First-principles data

amorphous InGaZnO4 of low density (5.24 g/cm³), O atom (bonded to 1 In, 1 Ga and 1 Zn at 1.84 to 2.20 Å), defect-free, quenched sample 4; LAK on r2SCAN geometries (remark: such values missed their lab check; a learned potential made the glass); oxygen-17 quadrupolar coupling C_Q 3.45 MHz